{"compound": "Mg₂NiIn₈", "space_group": "No. 123", "system": "neutral boron in an interstitial position (Bᵢ), 33-atom cell, from the pure elements", "method": "PET-OMat-S (machine-learned potential)", "formation energy E_f [eV]": 1.63}
{"compound": "Ca₃Ga₄Al₂", "space_group": "No. 12", "system": "neutral aluminum antisite on the calcium site (Al_Ca) (13-fold site), 27-atom cell, from the pure elements", "method": "GGA-PBEsol", "formation energy E_f [eV]": 1.74}
{"compound": "Pt₄S₂Se₃Te₃", "space_group": "No. 6", "system": "neutral selenium antisite on the tellurium site (Se_Te) (site 3 of 3), 24-atom cell, from the pure elements", "method": "PET-MAD-S 1.6 (machine-learned potential)", "remark": "doubtful: it relaxed to a cell whose proportions differ from the given one's by over 8%", "formation energy E_f [eV]": -0.04}
{"compound": "Ge₇Si₅", "space_group": "No. 6", "system": "neutral vacancy on the silicon sublattice (V_Si) (site 2 of 5), 24-atom cell, Si-rich", "method": "DFT-LDA", "remark": "doubtful: it includes the strain energy of another functional's geometry", "formation energy E_f [eV]": 2.98}
{"compound": "In₃Ga₅As₈", "space_group": "No. 42", "system": "neutral vacancy on the arsenic sublattice (V_As) (next to 4 Ga), 32-atom cell, from the pure elements", "method": "SevenNet-l3i5 (machine-learned potential)", "formation energy E_f [eV]": 2.71}
{"compound": "W₃Mo₄", "space_group": "No. 139", "system": "neutral vacancy on the molybdenum sublattice (V_Mo) (site 2 of 2), 35-atom cell, Mo-rich", "method": "r2SCAN meta-GGA", "formation energy E_f [eV]": 3.44}
{"compound": "HfZrSe₃Te", "space_group": "No. 6", "system": "neutral native hafnium interstitial (Hfᵢ), 24-atom cell, from the pure elements", "method": "HSE06+D3(BJ)", "remark": "doubtful: it includes the strain energy of another functional's geometry", "formation energy E_f [eV]": -1.14}
{"compound": "Hf₄NbCN₄", "space_group": "No. 160", "system": "neutral vacancy on the hafnium sublattice (V_Hf) (site 4 of 4), 30-atom cell, from the pure elements", "method": "TM", "remark": "doubtful: it includes the strain energy of another functional's geometry", "formation energy E_f [eV]": 2.52}